Simulation summary

Task: estimate the GGA-PBEsol result for B3NP2 (P3m1).
Answer: volumetric mass density 3.091 g cm⁻³, average nearest-neighbor distance 1.768 Å, lattice constant a 3.015 Å, c-axis lattice parameter 7.399 Å and mean first-shell distance ⟨R⟩ for the B site 1.835 Å

Task: estimate the r²SCAN result for rock-salt PbSe (Fm-3m) (-2% biaxial strain in the (001) plane).
Answer: volumetric mass density 8.391 g cm⁻³, average nearest-neighbor distance 3.023 Å, shortest bond length from Pb to its first coordination sphere 3.023 Å, d_max from Pb to its first coordination shell 3.098 Å and lattice strain perpendicular to the (001) planes 0.412 %
Experimentally, unstrained PbSe (Fm-3m) has a density of 8.1 g/cm³ (300 K).

Task: estimate the GGA-PBEsol result for Sn5C3 (P-43m).
Answer: volumetric mass density 6.555 g cm⁻³, average nearest-neighbor distance 2.317 Å, lattice constant a 5.423 Å and average Sn-site bond length (4 nearest neighbors) 2.407 Å

Task: estimate the GGA-PBEsol result for W2GeSiO8 (Cmm2).
Answer: volumetric mass density 8.416 g cm⁻³, average nearest-neighbor distance 1.850 Å, lattice constant a 6.188 Å, lattice parameter b 6.205 Å, c-axis lattice parameter 6.129 Å and average W-site bond length (6 nearest neighbors) 2.012 Å

Q: What does r²SCAN give for ScGaBN3 (P-3m1)?
A: The volumetric mass density is 4.309 g cm⁻³, the average nearest-neighbor distance is 1.828 Å, the lattice constant a is 3.485 Å, the c-axis lattice parameter is 12.28 Å and the average Ga-site bond length (5 nearest neighbors) is 2.057 Å.

Q: What does GGA-PBE give for Pb2SnTiS6 (Pmm2)?
A: The volumetric mass density is 4.831 g cm⁻³, the average nearest-neighbor distance is 2.469 Å, the lattice constant a is 4.582 Å, the lattice parameter b is 9.591 Å, the c-axis lattice parameter is 6.048 Å and the mean first-shell distance ⟨R⟩ for the S site is 2.558 Å.

Task: estimate the GGA-PBEsol result for LiIr2Tl (P63/mmc).
Answer: volumetric mass density 15.08 g cm⁻³, average nearest-neighbor distance 2.599 Å, lattice constant a 4.364 Å, c-axis lattice parameter 7.953 Å and average Ir-site bond length (11 nearest neighbors) 2.753 Å

Q: What does GGA-PBE give for PbGeSiO6 (P2)?
A: The volumetric mass density is 4.085 g cm⁻³, the average nearest-neighbor distance is 1.728 Å, the lattice constant a is 5.499 Å, the lattice parameter b is 6.077 Å, the c-axis lattice parameter is 5.586 Å and the ∠(a, c) of the conventional cell is 118.4 °.

Q: What does GGA-PBE give for Ta4CN3 (Cmmm)?
A: The volumetric mass density is 14.77 g cm⁻³, the average nearest-neighbor distance is 2.187 Å, the lattice constant a is 6.266 Å, the lattice parameter b is 8.873 Å, the c-axis lattice parameter is 3.145 Å and the average Ta-site bond length (6 nearest neighbors) is 2.220 Å.

Q: What does GGA-PBE give for La4P2O3 (P-6m2)?
A: The volumetric mass density is 5.555 g cm⁻³, the average nearest-neighbor distance is 2.575 Å, the lattice constant a is 7.610 Å, the c-axis lattice parameter is 3.966 Å and the average O-site bond length (4 nearest neighbors) is 2.533 Å.

Task: estimate the PBE+D3(BJ) result for ReSSe (P63mc).
Answer: volumetric mass density 9.191 g cm⁻³, average nearest-neighbor distance 2.437 Å, lattice constant a 3.138 Å, c-axis lattice parameter 12.60 Å and average Re-site bond length (6 nearest neighbors) 2.472 Å

Q: What does GGA-PBE give for B2 CoHf (Pm-3m)?
A: The volumetric mass density is 12.39 g cm⁻³, the average nearest-neighbor distance is 2.745 Å, the lattice constant a is 3.169 Å and the average Hf-site bond length (8 nearest neighbors) is 2.745 Å.
In experiments on it, a = 3.164 Å (CsCl type).

Q: What does GGA-PBE give for ordered In0.25Ga0.75P (R3m)?
A: The volumetric mass density is 4.182 g cm⁻³, the average nearest-neighbor distance is 2.402 Å, the lattice constant a is 3.972 Å, the c-axis lattice parameter is 39.05 Å and the average P-site bond length (4 nearest neighbors) is 2.436 Å.

Q: What does GGA-PBE give for alpha-quartz SiO2?
A: The volumetric mass density is 2.476 g cm⁻³, the average nearest-neighbor distance is 1.625 Å, the lattice constant a is 5.029 Å, the c-axis lattice parameter is 5.518 Å and the min. NN distance for Si is 1.625 Å.
Measurements on SiO2 (P3121) find a density of 2.7 g/cm³ (quartz, specific gravity) and a = 4.913 Å (low quartz (α-quartz)).

Task: estimate the r²SCAN+D3(BJ) result for Sn5MgO6 (Pm).
Answer: volumetric mass density 5.733 g cm⁻³, average nearest-neighbor distance 2.125 Å, lattice constant a 6.070 Å, lattice parameter b 3.820 Å, c-axis lattice parameter 8.963 Å and ∠(a, c) of the conventional cell 95.74 °

Task: estimate the DFT-LDA result for Cr2As (P4/nmm).
Answer: volumetric mass density 8.057 g cm⁻³, average nearest-neighbor distance 2.402 Å, lattice constant a 3.453 Å, c-axis lattice parameter 6.186 Å and mean first-shell distance ⟨R⟩ for the Cr site 2.532 Å
Experimentally, it has a density of 7.04 g/cm³ and a = 3.62, c = 6.346 Å (Cu2Sb type, X-ray diffraction).